Relaxed structures from a DFT study of La substituting for Hf at the (101) twin boundary in monoclinic HfO2

They can include metastable forms and reference structures, such as a clean host or a free molecule. Learned potentials proposed many of the starting structures, and made any amorphous part.

A periodic cell (80 Hf and 160 O atoms), relaxed in r2SCAN:
240
Lattice="5.1817 7.9432 0 -5.1817 7.9432 0 0 0 33.8204" pbc="T T T"
Hf -2.71 7.942 0.146
Hf 2.471 7.942 0.146
O -3.834 5.976 0.207
O 1.348 5.976 0.207
O -1.039 9.119 0.323
O 4.143 9.119 0.323
O -1.594 6.864 1.517
O 3.587 6.864 1.517
O 1.248 3.801 1.584
Hf -0.189 5.422 1.648
O 1.248 11.744 1.584
Hf -0.189 13.365 1.648
Hf 0.199 1.977 1.76
O -1.372 3.676 1.839
Hf 0.199 9.92 1.76
O -1.372 11.619 1.839
O -3.614 8.388 1.926
O 1.568 8.388 1.926
O -0.995 8.931 3.147
O 4.187 8.931 3.147
O 1.276 5.845 3.173
O 1.276 13.788 3.173
Hf -2.365 7.443 3.378
Hf 2.817 7.443 3.378
Hf 2.386 4.013 3.468
Hf 2.386 11.956 3.468
O 0.969 2.555 3.699
O -1.249 5.63 3.672
O 0.969 10.498 3.699
O -1.249 13.573 3.673
O -1.645 2.989 4.821
O -3.858 7.884 4.849
O 1.324 7.884 4.849
O -1.645 10.932 4.821
Hf -0.215 1.558 5.042
Hf -0.215 9.501 5.042
Hf 0.223 6.061 5.153
Hf 0.223 14.005 5.154
O -1.331 7.677 5.341
O 3.85 7.677 5.341
O 1.692 4.671 5.375
O 1.692 12.614 5.375
O 1.27 1.994 6.536
O -0.892 4.994 6.511
O 1.27 9.937 6.537
O -0.891 12.938 6.512
Hf -2.362 11.549 6.733
Hf 2.818 11.548 6.734
Hf -2.806 8.116 6.836
Hf 2.376 8.115 6.836
O -1.253 9.727 7.025
O 3.929 9.726 7.025
O -4.288 6.74 7.069
O 0.894 6.74 7.068
O 1.338 4.046 8.216
O -1.699 7.031 8.183
O 3.484 7.03 8.185
O 1.338 11.989 8.218
Hf -0.215 5.653 8.417
Hf -0.213 13.598 8.421
Hf 0.226 2.22 8.514
Hf 0.226 10.162 8.516
O -1.327 3.826 8.716
O 1.714 8.789 8.75
O -1.324 11.77 8.715
O -3.468 8.79 8.75
O -3.916 6.09 9.909
O 1.267 6.091 9.903
O -0.876 9.072 9.867
O 4.304 9.073 9.866
Hf -2.364 7.702 10.098
Hf 2.82 7.703 10.099
Hf 2.377 4.264 10.199
Hf 2.375 12.21 10.201
O 0.895 2.887 10.424
O -1.256 5.877 10.393
O 0.898 10.828 10.426
O -1.256 13.823 10.399
O -1.681 11.134 11.55
O -1.695 3.19 11.557
O -3.841 8.139 11.586
O 1.345 8.144 11.587
Hf -0.215 1.814 11.781
Hf -0.203 9.749 11.784
Hf 0.235 6.312 11.874
Hf 0.224 14.261 11.892
O 1.683 4.897 12.106
O -1.316 7.93 12.084
O 3.866 7.931 12.09
O 1.669 12.844 12.116
O -0.924 5.281 13.216
O -0.928 13.231 13.249
O 1.255 2.238 13.256
O 1.271 10.178 13.281
Hf -2.382 3.864 13.471
Hf -2.355 11.796 13.46
Hf -2.811 8.379 13.554
Hf 2.381 8.371 13.573
O -1.272 2.038 13.772
O -4.203 6.917 13.786
O 0.99 6.901 13.767
O -1.257 9.979 13.755
O 1.356 4.215 15.005
O -1.605 7.375 14.953
O 3.631 7.433 14.997
Hf -0.198 5.912 15.13
O 1.38 12.178 15.079
Hf -0.164 13.841 15.184
Hf 0.201 2.453 15.28
Hf 0.193 10.392 15.3
O -1.244 4.103 15.368
O -3.548 8.995 15.447
O -1.279 12.021 15.429
O 1.561 8.892 15.457
O 1.284 6.364 16.567
O -4.114 6.71 16.606
O -1.107 9.561 16.642
O 3.858 9.837 16.714
Hf -2.408 7.895 16.789
Hf 2.756 7.911 16.809
Hf 2.42 4.388 16.937
Hf -2.472 3.948 17.054
O -1.265 5.986 17.094
O 3.869 5.991 17.138
O 1.003 2.894 17.197
O 1.06 10.755 17.228
O 1.67 13.014 18.429
O 3.959 8.107 18.517
O 1.485 5.037 18.597
Hf 0.151 6.503 18.592
O -1.283 8.097 18.57
O 1.39 8.156 18.641
Hf -0.298 9.994 18.609
O -1.661 11.484 18.625
Hf 0.229 14.433 18.558
Hf -0.159 1.98 18.665
O -3.808 8.236 18.733
O -1.546 3.503 18.819
O 0.973 10.932 20.018
O 1.045 2.914 20.069
O -1.244 6.046 20.103
O 3.93 6.031 20.07
Hf -2.798 4.432 20.286
Hf 2.397 4.419 20.299
Hf -2.381 7.89 20.401
Hf 2.812 7.869 20.368
O -3.904 6.263 20.586
O -1.022 9.429 20.584
O 4.208 9.366 20.604
O 1.296 6.296 20.657
O 1.647 8.902 21.71
O -1.302 4.011 21.762
O -3.551 8.874 21.754
O -1.292 11.961 21.767
Hf 0.225 10.333 21.928
Hf 0.223 2.381 21.955
Hf -0.192 5.831 22.075
Hf -0.199 13.777 22.065
O 1.353 12.143 22.244
O 1.354 4.194 22.252
O -1.638 7.258 22.283
O 3.538 7.251 22.27
O -4.244 6.864 23.433
O 0.931 6.88 23.441
O -1.25 9.897 23.445
O -1.254 1.952 23.451
Hf 2.383 8.283 23.639
Hf -2.358 3.769 23.748
Hf -2.801 8.28 23.657
Hf -2.354 11.711 23.753
O 1.273 2.151 23.949
O 1.274 10.092 23.934
O -0.887 5.158 23.984
O -0.891 13.108 23.977
O 1.704 4.832 25.104
O -1.317 7.834 25.132
O 3.862 7.834 25.124
O 1.701 12.772 25.103
Hf 0.235 6.224 25.341
Hf 0.233 14.165 25.337
Hf -0.21 1.716 25.43
Hf -0.204 9.658 25.424
O -3.839 8.045 25.636
O 1.345 8.052 25.637
O -1.684 3.1 25.663
O -1.68 11.044 25.662
O 0.908 2.784 26.787
O -1.25 5.783 26.825
O 0.907 10.727 26.785
O -1.25 13.727 26.823
Hf 2.38 4.167 27.016
Hf 2.379 12.111 27.016
Hf -2.356 7.604 27.119
Hf 2.825 7.604 27.116
O 1.274 5.988 27.316
O -0.892 8.998 27.335
O 4.29 8.995 27.335
O 1.274 13.93 27.315
O -1.327 3.724 28.508
O -3.491 8.655 28.479
O 1.691 8.655 28.479
O -1.327 11.669 28.508
Hf 0.227 2.107 28.7
Hf 0.227 10.05 28.698
Hf -0.212 5.548 28.81
Hf -0.212 13.492 28.809
O 1.328 3.928 29.005
O -1.637 6.983 29.03
O 3.544 6.982 29.029
O 1.328 11.871 29.004
O -4.207 6.535 30.155
O 0.975 6.535 30.155
O -1.247 9.616 30.177
O 3.935 9.615 30.177
Hf -2.794 7.996 30.386
Hf 2.388 7.996 30.385
Hf -2.362 11.427 30.475
Hf 2.819 11.426 30.475
O -0.995 4.972 30.704
O -3.904 9.826 30.681
O 1.278 9.826 30.681
O -0.994 12.916 30.704
O 1.569 4.421 31.927
O 1.568 12.364 31.927
O -1.37 7.654 32.009
O 3.812 7.654 32.009
Hf 0.201 5.954 32.094
Hf 0.201 13.897 32.094
Hf -0.187 1.456 32.205
Hf -0.187 9.399 32.204
O -1.593 2.898 32.336
O -3.933 7.777 32.27
O 1.249 7.777 32.27
O -1.593 10.841 32.336
O -1.039 5.15 33.529
O -1.039 13.093 33.529
O -3.834 9.949 33.647
O 1.348 9.949 33.647
Hf 2.471 3.971 33.709
Hf 2.47 11.915 33.708

A periodic cell (79 Hf, 1 La and 160 O atoms, charge -1), relaxed in r2SCAN:
240
Lattice="5.1817 7.9432 0 -5.1817 7.9432 0 0 0 33.8204" pbc="T T T"
Hf -2.724 7.969 0.131
Hf 2.458 7.97 0.131
O -3.846 6.005 0.192
O 1.335 6.005 0.193
O -1.052 9.146 0.31
O 4.13 9.146 0.31
O -1.606 6.893 1.493
O 3.576 6.893 1.493
O 1.232 3.833 1.565
Hf -0.203 5.45 1.634
O 1.232 11.775 1.564
Hf -0.202 13.393 1.635
Hf 0.187 2.007 1.743
Hf 0.187 9.951 1.743
O -1.387 3.702 1.816
O -1.387 11.646 1.817
O -3.623 8.421 1.908
O 1.559 8.421 1.908
O 1.267 5.88 3.145
O -1.005 8.96 3.121
O 4.177 8.96 3.121
O 1.267 13.823 3.145
Hf 2.374 4.044 3.448
Hf -2.374 7.473 3.358
Hf 2.809 7.473 3.358
Hf 2.374 11.987 3.448
O -1.256 5.659 3.643
O -1.256 13.602 3.643
O 0.953 2.592 3.675
O 0.953 10.536 3.675
O -1.655 3.019 4.786
O -3.867 7.922 4.816
O 1.315 7.923 4.815
O -1.656 10.962 4.786
Hf -0.224 1.589 5.021
Hf -0.226 9.532 5.021
Hf 0.216 6.096 5.128
Hf 0.215 14.039 5.13
O 1.692 4.713 5.345
O -1.341 7.706 5.308
O 3.841 7.707 5.308
O 1.693 12.656 5.344
O 1.262 2.033 6.498
O -0.895 5.027 6.471
O 1.263 9.977 6.497
O -0.895 12.968 6.472
Hf -2.367 3.641 6.708
Hf -2.368 11.582 6.708
Hf -2.814 8.15 6.812
Hf 2.368 8.151 6.809
O -4.303 6.784 7.032
O 0.88 6.783 7.03
O -1.26 9.76 6.982
O 3.922 9.761 6.984
O -1.705 7.068 8.139
O 3.479 7.062 8.138
O 1.333 4.088 8.171
O 1.334 12.037 8.166
Hf -0.221 5.691 8.39
Hf -0.217 13.628 8.393
Hf 0.221 2.258 8.484
Hf 0.223 10.199 8.48
O -1.33 3.864 8.671
O -3.466 8.834 8.711
O 1.716 8.831 8.707
O -1.332 11.802 8.668
O -0.878 9.108 9.812
O 4.295 9.12 9.809
O -3.92 6.14 9.858
O 1.262 6.129 9.854
Hf -2.365 7.745 10.073
Hf 2.823 7.733 10.059
Hf -2.808 4.307 10.17
Hf 2.37 4.303 10.164
O -1.264 5.922 10.338
O -1.257 13.851 10.346
O 0.887 2.927 10.376
O 0.881 10.884 10.359
O -1.678 3.237 11.508
O 1.334 8.173 11.533
O -1.705 11.166 11.505
O -3.838 8.193 11.551
Hf -0.214 9.81 11.744
Hf -0.213 1.854 11.753
Hf 0.21 6.343 11.852
Hf 0.233 14.294 11.86
O -1.318 7.981 12.042
O 3.877 7.972 11.997
O 1.668 4.934 12.055
O 1.686 12.896 12.051
O 1.28 10.315 13.1
O 1.262 2.304 13.212
O -0.994 5.353 13.15
O -0.9 13.23 13.161
Hf -2.402 3.883 13.435
Hf -2.387 11.85 13.432
Hf -2.816 8.428 13.53
Hf 2.355 8.396 13.464
O -1.266 2.069 13.74
O -4.164 6.923 13.749
O 0.979 6.884 13.719
O -1.262 10.025 13.723
O 3.605 7.393 14.79
O -1.6 7.491 14.983
O 1.352 4.269 15.06
Hf -0.254 5.962 15.112
O 1.406 8.982 15.145
O 1.357 12.171 15.126
Hf -0.222 13.908 15.143
Hf 0.223 2.553 15.288
O -1.277 4.157 15.295
Hf 0.146 10.466 15.28
O -1.304 12.085 15.296
O -3.574 9.034 15.381
O -4.193 6.824 16.61
O 0.764 6.702 16.657
O -1.318 9.938 16.743
O -1.235 2.136 16.768
Hf -2.495 7.925 16.794
La 2.613 8.044 16.836
Hf -2.458 3.967 17.039
O -1.544 5.922 17.129
Hf -2.417 11.903 17.074
O -1.227 13.738 17.141
O 1.157 10.521 17.226
O 1.12 2.768 17.251
O 1.636 5.07 18.439
O 1.508 12.887 18.432
O -1.253 8.099 18.488
Hf 0.127 6.431 18.587
Hf 0.182 14.405 18.552
Hf -0.166 2.018 18.7
O 4.031 8.125 18.669
Hf -0.183 9.893 18.687
O -3.767 8.22 18.757
O -1.533 3.573 18.861
O -1.551 11.431 18.87
O 1.271 8.167 18.961
O 1.01 2.967 20.093
O 3.901 6.032 20.125
O -1.31 6.057 20.113
O 1.011 10.865 20.093
Hf -2.829 4.438 20.285
Hf 2.38 4.453 20.306
Hf -2.398 7.886 20.377
Hf 2.808 7.881 20.428
O 1.243 6.208 20.647
O -3.932 6.252 20.598
O -0.991 9.341 20.634
O 4.143 9.438 20.675
O -1.335 4.029 21.797
O -3.562 8.887 21.755
O 1.628 8.88 21.793
O -1.325 11.943 21.794
Hf 0.206 2.394 21.979
Hf 0.21 10.316 21.968
Hf -0.228 5.828 22.087
Hf -0.219 13.759 22.074
O 1.329 4.199 22.299
O -1.684 7.23 22.313
O 3.512 7.23 22.326
O 1.321 12.146 22.275
O -4.285 6.876 23.447
O -1.273 1.955 23.486
O 0.895 6.88 23.462
O -1.274 9.887 23.474
Hf -2.824 8.274 23.653
Hf 2.356 8.279 23.672
Hf -2.38 3.771 23.758
Hf -2.378 11.708 23.761
O 1.254 2.151 23.97
O -0.902 5.146 24.018
O 1.25 10.107 23.973
O -0.902 13.09 24.004
O 1.698 4.848 25.122
O 1.695 12.792 25.119
O -1.341 7.833 25.151
O 3.845 7.834 25.155
Hf 0.214 6.225 25.349
Hf 0.212 14.168 25.341
Hf -0.229 1.718 25.438
Hf -0.232 9.66 25.437
O -3.86 8.053 25.65
O -1.712 3.096 25.688
O 1.325 8.059 25.657
O -1.711 11.037 25.686
O 0.877 2.804 26.796
O -1.269 5.788 26.841
O 0.874 10.748 26.796
O -1.268 13.73 26.839
Hf 2.36 4.177 27.02
Hf 2.359 12.119 27.019
Hf -2.377 7.609 27.117
Hf 2.808 7.61 27.122
O 1.255 6.003 27.329
O 1.255 13.946 27.326
O -0.905 8.996 27.353
O 4.278 8.998 27.354
O -1.346 3.734 28.518
O -3.499 8.679 28.48
O 1.684 8.679 28.481
O -1.345 11.677 28.517
Hf 0.21 2.122 28.7
Hf 0.21 10.064 28.698
Hf -0.232 5.56 28.808
Hf -0.229 13.503 28.807
O 1.31 3.948 29.01
O -1.661 6.991 29.038
O 3.522 6.99 29.038
O 1.309 11.891 29.01
O -4.231 6.561 30.15
O 0.951 6.562 30.15
O -1.262 9.629 30.181
O 3.92 9.629 30.182
Hf -2.811 8.015 30.38
Hf 2.371 8.015 30.381
Hf -2.377 11.444 30.47
Hf 2.804 11.444 30.47
O -1.008 4.988 30.705
O -3.919 9.85 30.679
O 1.263 9.85 30.679
O -1.008 12.931 30.704
O 1.556 4.448 31.917
O 1.556 12.391 31.917
O -1.388 7.674 32.008
O 3.794 7.673 32.008
Hf 0.186 5.978 32.085
Hf 0.186 13.921 32.085
Hf -0.204 1.478 32.195
Hf -0.204 9.421 32.195
O -1.608 2.921 32.331
O -3.951 7.803 32.261
O 1.231 7.803 32.261
O -1.608 10.864 32.331
O -1.051 5.174 33.516
O -1.051 13.117 33.516
O -3.848 9.978 33.632
O 1.334 9.978 33.632
Hf 2.458 3.999 33.697
Hf 2.458 11.942 33.697

A periodic cell (80 Hf and 160 O atoms), relaxed in r2SCAN:
240
Lattice="5.1817 7.9432 0 -5.1817 7.9432 0 0 0 33.8204" pbc="T T T"
Hf -2.727 7.964 0.131
Hf 2.455 7.964 0.131
O -3.849 5.998 0.192
O 1.333 5.998 0.192
O -1.055 9.142 0.309
O 4.127 9.142 0.309
O -1.609 6.889 1.503
O 3.572 6.889 1.503
O 1.233 3.825 1.57
Hf -0.203 5.447 1.635
O 1.233 11.769 1.57
Hf -0.203 13.39 1.635
Hf 0.184 2.002 1.746
Hf 0.184 9.945 1.746
O -1.386 3.702 1.828
O -1.386 11.645 1.828
O -3.629 8.412 1.912
O 1.553 8.412 1.912
O -1.01 8.959 3.135
O 4.171 8.959 3.135
O 1.262 5.872 3.159
O 1.262 13.815 3.159
Hf -2.379 7.471 3.365
Hf 2.803 7.471 3.365
Hf 2.371 4.041 3.455
Hf 2.371 11.984 3.455
O 0.956 2.581 3.685
O -1.264 5.659 3.661
O 0.956 10.524 3.685
O -1.264 13.602 3.661
O -1.657 3.022 4.81
O -3.871 7.914 4.836
O 1.31 7.914 4.836
O -1.657 10.965 4.81
Hf -0.229 1.59 5.03
Hf -0.229 9.533 5.03
Hf 0.209 6.092 5.142
Hf 0.209 14.036 5.142
O -1.345 7.709 5.33
O 3.837 7.709 5.33
O 1.676 4.699 5.362
O 1.676 12.642 5.362
O 1.256 2.027 6.525
O -0.908 5.032 6.503
O 1.256 9.97 6.525
O -0.908 12.975 6.503
Hf -2.375 3.641 6.723
Hf -2.375 11.584 6.723
Hf -2.82 8.15 6.825
Hf 2.362 8.149 6.825
O -1.267 9.763 7.015
O 3.915 9.763 7.015
O -4.297 6.77 7.056
O 0.885 6.77 7.056
O 1.326 4.084 8.206
O -1.706 7.073 8.176
O 3.475 7.073 8.176
O 1.326 12.027 8.206
Hf -0.227 5.692 8.411
Hf -0.227 13.636 8.411
Hf 0.214 2.258 8.503
Hf 0.214 10.201 8.503
O -1.338 3.866 8.708
O -3.488 8.82 8.738
O 1.694 8.82 8.738
O -1.338 11.81 8.708
O -3.927 6.13 9.899
O 1.254 6.13 9.899
O -0.897 9.123 9.857
O 4.285 9.123 9.858
Hf -2.374 7.744 10.089
Hf 2.808 7.744 10.089
Hf 2.363 4.309 10.191
Hf 2.363 12.252 10.191
O 0.895 2.918 10.411
O -1.268 5.923 10.389
O 0.895 10.861 10.411
O -1.268 13.866 10.389
O -1.688 3.251 11.551
O -3.849 8.184 11.583
O 1.333 8.184 11.583
O -1.688 11.194 11.552
Hf -0.221 1.858 11.772
Hf -0.221 9.801 11.772
Hf 0.216 6.36 11.883
Hf 0.216 14.304 11.883
O 1.645 4.928 12.104
O -1.322 7.979 12.077
O 3.859 7.979 12.077
O 1.645 12.871 12.104
O -0.969 5.369 13.228
O -0.969 13.312 13.228
O 1.251 2.291 13.252
O 1.251 10.234 13.252
Hf -2.384 3.909 13.459
Hf -2.815 8.422 13.549
Hf 2.367 8.422 13.549
Hf -2.383 11.852 13.459
O -1.274 2.078 13.754
O -4.184 6.934 13.779
O 0.998 6.934 13.779
O -1.274 10.021 13.754
O -1.566 7.481 15.002
O 3.616 7.481 15.002
O 1.374 4.248 15.086
O 1.374 12.192 15.086
Hf -0.197 5.948 15.168
Hf -0.197 13.891 15.168
Hf 0.191 2.503 15.279
O -1.245 4.125 15.344
Hf 0.191 10.446 15.279
O -1.245 12.068 15.344
O -3.585 9.004 15.41
O 1.597 9.005 15.41
O -4.14 6.751 16.605
O 1.041 6.752 16.605
O -1.345 9.894 16.721
O 3.837 9.895 16.722
Hf -2.468 7.929 16.783
Hf 2.714 7.929 16.783
Hf -2.468 3.957 17.041
Hf -2.468 11.9 17.041
O -1.346 5.923 17.102
O 3.836 5.923 17.102
O 1.042 2.778 17.219
O 1.042 10.722 17.219
O 1.596 5.033 18.413
O 1.597 12.976 18.413
Hf 0.191 6.475 18.545
O -1.246 8.096 18.48
O 3.936 8.096 18.48
Hf 0.191 14.418 18.544
Hf -0.197 1.977 18.656
O -3.809 8.22 18.738
O 1.373 8.22 18.738
Hf -0.197 9.919 18.656
O -1.566 3.509 18.822
O -1.566 11.452 18.822
O 0.997 2.963 20.045
O 0.997 10.906 20.045
O -1.274 6.05 20.069
O 3.907 6.05 20.069
Hf -2.816 4.451 20.274
Hf 2.366 4.451 20.275
Hf -2.384 7.881 20.365
Hf 2.798 7.88 20.365
O -3.931 6.262 20.572
O 1.251 6.262 20.571
O -0.969 9.339 20.596
O 4.213 9.339 20.596
O -1.323 4.007 21.746
O -3.537 8.9 21.72
O 1.645 8.9 21.72
O -1.323 11.95 21.746
Hf 0.216 2.389 21.94
Hf 0.216 10.332 21.94
Hf -0.222 5.829 22.052
Hf -0.222 13.772 22.052
O 1.332 4.213 22.24
O 1.332 12.156 22.24
O -1.689 7.222 22.272
O 3.492 7.222 22.272
O -1.269 1.951 23.435
O -4.288 6.89 23.413
O 0.894 6.89 23.413
O -1.269 9.894 23.435
Hf -2.819 8.28 23.633
Hf 2.362 8.28 23.632
Hf -2.375 3.772 23.735
Hf -2.375 11.715 23.735
O 1.254 2.158 23.925
O 1.254 10.102 23.925
O -0.897 5.151 23.966
O -0.897 13.094 23.966
O 1.694 4.849 25.086
O -1.338 7.837 25.116
O 3.843 7.838 25.116
O 1.694 12.792 25.086
Hf 0.214 6.229 25.321
Hf 0.214 14.172 25.321
Hf -0.227 1.72 25.413
Hf -0.227 9.664 25.413
O -1.707 3.101 25.648
O -3.857 8.055 25.618
O 1.325 8.055 25.618
O -1.707 11.044 25.648
O 0.884 2.799 26.768
O -1.267 5.791 26.809
O 0.884 10.742 26.768
O -1.267 13.734 26.809
Hf 2.361 4.178 26.999
Hf 2.362 12.121 26.999
Hf -2.376 7.613 27.101
Hf 2.806 7.613 27.101
O 1.256 5.999 27.299
O -0.908 9.003 27.321
O 4.274 9.003 27.321
O 1.256 13.942 27.299
O -1.345 3.737 28.493
O -3.506 8.671 28.462
O 1.676 8.671 28.462
O -1.345 11.68 28.493
Hf 0.209 2.12 28.682
Hf 0.209 10.064 28.682
Hf -0.229 5.561 28.794
Hf -0.229 13.504 28.794
O 1.31 3.942 28.988
O -1.657 6.993 29.014
O 3.524 6.993 29.014
O 1.31 11.885 28.988
O -4.226 6.553 30.138
O 0.956 6.553 30.138
O -1.264 9.63 30.163
O 3.918 9.63 30.163
Hf -2.811 8.012 30.369
Hf 2.371 8.012 30.369
Hf -2.379 11.442 30.46
Hf 2.802 11.442 30.46
O -1.01 4.987 30.689
O -3.921 9.843 30.664
O 1.261 9.843 30.664
O -1.01 12.931 30.689
O 1.553 4.441 31.912
O 1.553 12.384 31.912
O -1.386 7.673 31.996
O 3.796 7.673 31.996
Hf 0.184 5.973 32.078
Hf 0.184 13.916 32.078
Hf -0.203 1.475 32.19
Hf -0.203 9.418 32.19
O -1.61 2.917 32.321
O -3.949 7.797 32.255
O 1.233 7.797 32.255
O -1.61 10.86 32.321
O -1.054 5.171 33.515
O -1.054 13.114 33.515
O -3.849 9.97 33.632
O 1.332 9.97 33.632
Hf 2.455 3.993 33.693
Hf 2.455 11.936 33.693
